Calculated properties

ωB97M-V//r2SCAN+rVV10 predicts that the reaction Hf(OiPr)3* + Cl* → Hf vacancy + HfCl(OiPr)3(g) at a top Hf atom (originally bonded to 4 O and 3 Cl) on chlorinated (-111)-oriented slab of monoclinic HfO2 with 9.2 × 10¹⁴ chlorine atoms per cm² (1.31 nm² cell) (remark: not checked against measurements; includes the strain of a crowded layer; may include a rearrangement of the surface) has a desorption energy of the etch product of 2.78 eV.